{"formula": "gas-phase reaction Ti(NEtMe)4 + H2S → Ti(NEtMe)3(SH) + HNEtMe", "xc": "ωB97M-V//PBE0-D3(BJ)", "remark": "not checked against measurements", "heat of reaction at 298 K (ΔH, negative if exothermic) [kJ mol⁻¹]": -40.6, "reaction free energy at 298 K and 1 bar [kJ mol⁻¹]": -49, "reaction free energy at 500 K and 1 bar [kJ mol⁻¹]": -57, "reaction free energy at 700 K and 1 bar [kJ mol⁻¹]": -64}